Simulation summary

compound  symmetry  system  method  remark  isotropic ²⁹Si hyperfine coupling a [MHz]  axial ²⁹Si hyperfine coupling b (A∥ = a + 2b) [MHz]
diamond cubic Si  Fd-3m  interstitial Zr, charge +2, spin 1, about C3v symmetry, nucleus: Si with 4 Si at 2.35 to 2.53 Å and 1 Zr at 2.79 Å, 2.79 Å from the atom with the most spin, mean of 3 alike  r2SCAN on HSE06 geometries  the isotropic part lacks core polarization  1.36  -2.46
4H-SiC  -  (V<sub>Si</sub> + O<sub>i</sub>) complex, 4H polytype, charge -1, spin 1/2, on the hexagonal site of Si, about Cs symmetry, nucleus: Si with 4 C at 1.84 to 1.90 Å, 1.84 Å from the atom with the most spin  DD-PBE0 on HSE06 geometries  the isotropic part lacks core polarization  26.2  0.42